{"formula": "CuAl2", "sg": "I4/mcm", "case": "randomly placed Ga atoms on Al sites, 6.2 per 100 lattice sites, or 9% of the Al sites, atoms at rest, averaged over directions", "xc": "PBEsol + Kubo-Greenwood", "remark": "the extrapolation to zero broadening is over 20% unsure; may be somewhat high, as the method gives the perfect crystal a resistivity too", "ρ0 [μΩ·cm]": 2.2, "residual resistivity per unit defect concentration [μΩ cm per % of sites]": 0.36}
{"formula": "Ru", "sg": "P6_3/mmc", "case": "randomly distributed Ag_Ru substitutional defects, 12.0 defects per 100 lattice sites, static lattice, directionally averaged", "xc": "LDA + Kubo-Greenwood on PBEsol geometries", "ρ0 [μΩ·cm]": 48.2, "residual resistivity per unit defect concentration [μΩ cm per % of sites]": 4.0}
{"formula": "W", "sg": "Im-3m", "case": "randomly distributed Ta_W substitutional defects, 12.0 defects per 100 lattice sites, static lattice, directionally averaged", "xc": "LDA + Kubo-Greenwood on PBEsol geometries", "remark": "the extrapolation to zero broadening is over 20% unsure; spin-orbit coupling, which is left out, would probably raise it", "ρ0 [μΩ·cm]": 4.1, "residual resistivity per unit defect concentration [μΩ cm per % of sites]": 0.34}
{"formula": "Rh", "sg": "Fm-3m", "case": "randomly distributed Ge_Rh substitutional defects, 12.0 defects per 100 lattice sites, static lattice, directionally averaged", "xc": "r2SCAN + Kubo-Greenwood on PBEsol geometries", "ρ0 [μΩ·cm]": 44.4, "residual resistivity per unit defect concentration [μΩ cm per % of sites]": 3.7}